First-principles data

NbSSe, ultrathin sheet; PBEsol (remark: doubtful); electron work function: 5.87 eV
monoclinic InGa3Al2As6 [Pm]; r²SCAN; electron band mass: 0.08 m_0
orthorhombic ordered Ge0.7Sn0.1Si0.2 [Imm2]; PBEsol; Sn–neighbour distance averaged over the 4 closest atoms: 2.585 Å
tetragonal Ni2MnAl [P4/mmm]; SevenNet-l3i5 (machine-learned potential); atomic volume: 12.0 Å³ per atom
2H-tungsten(IV) selenide, arsenic atom occupying a selenium lattice site, 1 out of 16; rVV10; a: 3.363 Å; unit-cell edge length c: 13.04 Å; mean distance between the dopant and its 3 nearest neighbours: 2.563 Å; ΔV/V (per-atom volumes): -0.476 %
In2NAs [P-4m2], neutral As interstitial, 32-atom cell, from the pure elements; PBEsol; E_f: 0.82 eV
Ba2TiSnO6 [Fm-3m]; LDA; atomic volume: 13.0 Å³ per atom
trigonal Pt2Ga3(0001) slab [P-3m1], 10.5 Å thin film; r²SCAN; electron work function: 4.41 eV
tetragonal Zr3Ag [P4/mmm], scandium atom occupying a zirconium lattice site (site 1 of 2), -1% equibiaxial strain parallel to (001), Sc doping level 16.7%; PBEsol; N(E) within ~0.4 eV of EF: 1.302 states/eV per atom
rhombohedral Sb2SeTe2 [R3m], ultrathin sheet, 1 monolayer; r2SCAN+D3(BJ) (remark: doubtful); electron affinity: 4.03 eV
monoclinic ordered WSe1.5S0.5 [Cm], ultrathin sheet, 1 monolayer; SevenNet-0+D3(BJ) (machine-learned potential); energy of cleavage: 0.54 J/m2
tetragonal Co2NiSi6(100) slab [I4/mmm], 3.8 Å thin film; PET-OMAD-S (machine-learned potential); surface formation energy: 1.79 J/m2